{"compound": "AgAs₂Ga₃S₂", "space_group": "P4̄m2", "method": "hybrid DFT (HSE06)", "computed direct band gap [eV]": 1.18, "computed band-gap energy (incl. SOC) [eV]": 1.12, "density ρ [g/cc]": 4.91, "energy relative to competing phases [meV/atom]": 35}
{"compound": "Ba2Sn", "space_group": "Pnma", "method": "hybrid DFT (HSE06)", "computed electronic band gap [eV]": 0.4}
{"compound": "yttrium oxysulfide", "space_group": "P6₃/mmc", "method": "DFT (r2SCAN)", "shear modulus [GPa]": 67, "Young's modulus (Y) [GPa]": 170}
{"compound": "Sc6SeS5", "space_group": "P-3m1", "method": "DFT (r2SCAN)", "formation energy [eV atom⁻¹]": -2.1}
{"compound": "GaSiTm", "space_group": "P6̄m2", "method": "DFT (r2SCAN)", "V/N [Å3/atom]": 19}
{"compound": "InSSb", "space_group": "Pnma", "method": "r2SCAN+rVV10", "density ρ [g/cc]": 5.40, "energy relative to competing phases [meV/atom]": -16, "E_coh [eV atom⁻¹]": 3.33}
{"compound": "AgIn₂La₃Se₈", "space_group": "Cmc2₁", "method": "DFT (r2SCAN)", "density ρ [g/cc]": 6.30, "energy relative to competing phases [meV/atom]": 23, "E_coh [eV atom⁻¹]": 4.35}
{"compound": "spinel zinc rhodium oxide", "system": "temperature: 300", "method": "Boltzmann equation in r2SCAN", "average lattice thermal conductivity at 300 K from the Boltzmann transport equation with r2SCAN [W/m·K]": 52.62, "lowest principal lattice thermal conductivity at 300 K from the phonon Boltzmann equation with r2SCAN force constants [W/m·K]": 52.62, "ratio of maximum to minimum directional lattice thermal conductivity at 300 K from the Boltzmann transport equation with the r2SCAN functional": 1.00, "average frequency-normalised phonon linewidth at 300 K (Boltzmann transport, r2SCAN) [%]": 0.34, "Wigner coherence term as a fraction of the total lattice thermal conductivity at 300 K (r2SCAN, Boltzmann transport) [%]": 0.78}